First-principles data

According to r2SCAN+rVV10, a 3-atom Nb cluster on hydroxylated monoclinic HfO2(-111), with 2.3 terminal OH and 2.3 bridging OH per nm² (lowest flat-lying form) (remark: may include a change of the surface itself) has a closest Nb···Nb contact within the cluster of 2.32 Å, a shortest bond length to surface O of 2.11 Å, an overall charge state of the cluster from Bader charge analysis of 0.97 e, a net Hirshfeld spin moment of the cluster of 0.9 μB and a cluster–support adhesion energy, E_adh (gas-phase cluster fixed in the adsorbed geometry as reference, positive for binding) of 5.36 eV.
According to r2SCAN+rVV10, Nb5 cluster adsorbed on monolayer MoTe2 (lowest-energy structure lying parallel to the surface) (remark: the flat form isn't level) has a closest Nb···Nb contact within the cluster of 2.30 Å, a shortest bond length to surface Te of 2.69 Å, an overall charge state of the cluster from Bader charge analysis of 1.26 e, a net Hirshfeld spin moment of the cluster of 0.9 μB and a cluster–support adhesion energy, E_adh (gas-phase cluster fixed in the adsorbed geometry as reference, positive for binding) of 4.94 eV.